Calculated properties

We ran DFT (r2SCAN) on Sb on Se's site in zinc-blende ZnSe in F-43m and found that its distance between Sb and its nearest neighbor Zn in the 0 charge state is 2.51 Å and its Sb off-site displacement, q = 0 is 0.04 Å.